Computed values

Formula	Case	Theory	Remark	Result
imidazole adsorbed on hydroxylated anatase TiO2(001), with 4.7 terminal OH per nm²	intact molecule, surface coverage 0.78 nm^-2	r²SCAN+rVV10	the real surface's reconstruction is left out	length of the shortest adsorbate-to-surface N-Ti bond 2.23 Å; largest change in C–N bond distance upon adsorption -0.018 Å
NO adsorbed on TiN(111), with a full layer of O in the places of the next N	coverage 1.08 per nm², intact	rev-vdW-DF2	an idealized termination; a bond of the surface opens	length of the shortest adsorbate-to-surface N-Ti bond 1.88 Å